Computed values

An O atom (bonded to 3 Ga; 2.90 Å from the defect) at interstitial H (charge +1; as a hydroxyl; nearest metals Ga at 2.4 Å, Ga at 2.5 Å, Zn at 2.6 Å, Zn at 2.7 Å and Ga at 2.9 Å) in In-Ga-Zn oxide (amorphous, 1:3:6 metal atomic ratio) was studied in HSE06 on r2SCAN geometries (remark: such values missed their lab check; a learned potential made the glass), where its ¹⁷O quadrupole coupling constant (C_Q) equals 5.13 MHz.